rVV10 predicts that the platinum palladium telluride PtPdTe4 [P21/c, no. 14] has an enthalpy of formation of -0.2 eV per atom. rVV10 gives 1T-vanadium(IV) sulfide (-1.2% axial strain in the [11-20] direction) a net magnetic moment μ of 0.2 μB per atom. r2SCAN meta-GGA gives O8Si2TiZr [I-4m2, no. 119] a mean phonon thermal conductivity κph at a temperature of 300 K of 10.18 W/m·K, a κ_lat ⊥ c at room temperature of 10.05 W/m·K, a lattice contribution to the c-axis thermal conductivity at room temperature of 10.44 W/m·K and a lattice thermal conductivity (κxx + κyy + κzz)/3 at room temperature with one isotope per element of 10.26 W/m·K. N12 predicts that Pb3Se2SnTe2 [R3m, no. 160] has a calculated minimum direct energy gap of 0.370 eV.